| compound | system | theory | remark | result |
|---|---|---|---|---|
| a-InGaZnO$_4$ at a low density of 5.24 g/cm³ | Zn atom (bonded to 4 O; 2.10 Å from the defect) at an O vacancy (charge +2; the missing O was bonded to 1 In, 2 Ga and 1 Zn; nearest metals Ga at 1.9 Å, Ga at 2.0 Å, Zn at 2.1 Å, In at 2.5 Å and Zn at 3.7 Å) | LAK on r2SCAN geometries | such values missed their lab check; a learned potential made the glass; includes a lasting rearrangement of the glass; the sign means little, as η is near 1 | nuclear quadrupole coupling constant C_Q of ⁶⁷Zn 26.2 MHz |
| amorphous indium zinc oxide with an atomic In:Zn ratio of 1:5 | Zn atom (bonded to 4 O; to 5 O without the defect; 2.06 Å from the defect) at an O vacancy (charge 0; the missing O was bonded to 4 Zn; nearest metals Zn at 1.7 Å, Zn at 1.9 Å, Zn at 2.1 Å, Zn at 2.8 Å and Zn at 2.9 Å) | r2SCAN meta-GGA | such values missed their lab check; a learned potential made the glass; it may ionize in a larger cell | nuclear quadrupole coupling constant C_Q of ⁶⁷Zn -12.7 MHz; EFG tensor asymmetry 0.32 |